DFT results

An added N atom (bonded to 1 Si at 1.63 Å, 1 Hf at 2.05 Å and 1 Zr at 2.06 Å; 0.3 Å into the orthorhombic Hf0.5Zr0.5O2 from the interface) at an O vacancy with added N (charge -1; 0.3 Å into the orthorhombic Hf0.5Zr0.5O2 from the interface) in a stack of Hf₀.₅Zr₀.₅O₂ (orthorhombic, (100) orientation) on SiO₂ (amorphous) was studied in PBEsol ΔSCF on HSE06 geometries (remark: atoms' shifts narrowly missed their lab check; one small model of the interface; the alloy is an ordered stand-in), where its core-level N 1s binding energy (from the valence band maximum of orthorhombic Hf0.5Zr0.5O2, calibrated to one measured line) equals 393.68 eV.